Calculated properties

1. triclinic Mn7Sb10O18Cl8 (space group P-1): r²SCAN+U+rVV10 volume per atom 18.2 Å³/atom
2. (10-10)-oriented hexagonal La5Si3 surface (space group P63/mcm): r2SCAN meta-GGA specific surface energy 0.90 J/m^2
3. trigonal PaCoAs (space group P3m1): r2SCAN meta-GGA density 11.42 g/cm3, energy relative to competing phases 12 meV atom⁻¹, cohesion energy 5.48 eV per atom, DOS at EF 0.88 per eV per atom
4. triclinic Mg2Pd5Pt4 (space group P-1), neutral Pd vacancy (VPd): r2SCAN meta-GGA change in net magnetic moment per vacancy 0.00 μB
5. Sb2POF13 (space group P21/c): r2SCAN meta-GGA high-frequency dielectric constant ε∞ (r2SCAN) 1.97
6. orthorhombic Pt4AuZn (space group Cmmm): r2SCAN meta-GGA ΔHf -0.19 eV per atom
7. cubic Mg6NiO8 (space group Fm-3m): r2SCAN meta-GGA density 3.82 g/cm3, energy relative to competing phases -39 meV atom⁻¹, cohesion energy 5.11 eV per atom
8. (001)-oriented tetragonal Fe5SiB2 surface (space group I4/mcm): BEEF-vdW, on RPBE's structures O adsorption energy (BEEF-vdW) -0.29 eV
9. CuInTe2 (space group I-42d), neutral Te vacancy: HSE06 hybrid DFT change in net magnetic moment per vacancy 0.00 μB
10. CuMgInTe3 (space group I-42d), (106) surface: r²SCAN+rVV10 specific surface energy 0.51 J/m^2
11. monoclinic Cs4CdAs14 (space group P21/c): r²SCAN+rVV10 shear modulus μ 6 GPa, E-modulus 17 GPa
12. Ba6Pt3Au (space group P21/m): r2SCAN meta-GGA density 7.09 g/cm3, energy relative to competing phases 16 meV atom⁻¹, cohesion energy 4.01 eV per atom, DOS at EF 0.61 per eV per atom
13. tetragonal CuZn2GaTe4 (space group I-4): r²SCAN+rVV10 volume per atom 27.5 Å³/atom
14. trigonal Mg2Al2Se5 (space group P-3m1): QSGW calculated band gap 3.20 eV
15. tetragonal NiZnGa (space group P4/nmm): r²SCAN+rVV10 density 8.49 g/cm3, energy relative to competing phases 132 meV atom⁻¹, cohesion energy 3.41 eV per atom, DOS at EF 0.32 per eV per atom
16. SrPt3Cu2 (space group P6/mmm): r²SCAN+rVV10 B0 156 GPa